Se (space group P3121), +2% biaxial strain in the (0001) plane, other dimensions held
functional: DFT (LDA)
E_strain: 2.907 meV/atom
direction-averaged in-plane stress σ_ip (positive for tension): 1.171 GPa

tetragonal WSe3 (space group P4/ncc), -3% biaxial strain parallel to (001), zero out-of-plane strain
functional: PBE+D3(BJ)
E_strain: 26.79 meV/atom
direction-averaged in-plane stress σ_ip (positive for tension): -5.380 GPa

ScGe2SbS5, two-dimensional (2D) nanosheet, uniaxial strain of +2% parallel to the shortest primitive vector, no Poisson relaxation
functional: DFT-PBE
E_strain: 1.620 meV/atom
uniaxial stress as force per unit width (positive for tension): 2.463 N/m

rhombohedral MgSnN2 (space group R3m), +3% (11-20) biaxial strain
functional: DFT (LDA)
E_strain: 18.08 meV/atom
direction-averaged in-plane stress σ_ip (positive for tension): 6.710 GPa

K4ZnAsP (space group R3m), -1.5% uniaxial strain along [11-20]
functional: DFT-r2SCAN
E_strain: 0.746 meV/atom
uniaxial tensile stress (negative in compression): -0.421 GPa

In2AlGaO6 (space group R3), +0.75% shear strain between [1-100] and [0001]
functional: MACE-MPA-0 (machine-learned potential)
E_strain: 0.141 meV/atom
σ_shear: 0.545 GPa

CuPt-ordered InGaSb2, +1.5% biaxial strain parallel to (0001), zero out-of-plane strain
functional: PET-OMat-S (machine-learned potential)
E_strain: 4.301 meV/atom
direction-averaged in-plane stress σ_ip (positive for tension): 1.310 GPa

α-SnO (space group P4/nmm), +3% (001) biaxial strain
functional: PBE+D3(BJ)
E_strain: 14.64 meV/atom
direction-averaged in-plane stress σ_ip (positive for tension): 4.455 GPa

tetragonal KGaSe2 (space group I-42d), +2.4% biaxial strain parallel to (001), zero out-of-plane strain
functional: DFT-r2SCAN
E_strain: 8.215 meV/atom
direction-averaged in-plane stress σ_ip (positive for tension): 1.876 GPa

rhombohedral Ta6NbC7 (space group R-3m), +1% (0001) biaxial strain
functional: PET-MAD-S 1.6 (machine-learned potential)
E_strain: 2.426 meV/atom
direction-averaged in-plane stress σ_ip (positive for tension): 3.512 GPa

tetragonal Y2BiO2 (space group I4/mmm), +0.75% (001) biaxial strain
functional: DFT-PBE
E_strain: 1.156 meV/atom
direction-averaged in-plane stress σ_ip (positive for tension): 1.311 GPa

In6Se5S, sheet, -1% uniaxial strain along a shortest lattice vector
functional: r2SCAN+D3(BJ)
E_strain: 0.600 meV/atom
uniaxial stress as force per unit width (positive for tension): -0.565 N/m